First-principles data

At the PBEsol ΔSCF on r2SCAN+rVV10 geometries level, a C atom (in a molecule with no bond to the surface; bonded to 2 H, C and S) of intact adsorbed EtSH on amorphous SiO₂ surface at a coverage of 4.1 OH per nm² (surface coverage 0.69 nm⁻²) (remark: its lab check passed, but had no case like this; one small patch, and a learned potential made the glass; the surface is metastable, as it has a lower form) shows a core-level C 1s binding energy (from the vacuum level of the adsorbate-free surface, calibrated to one measured line) of 291.05 eV.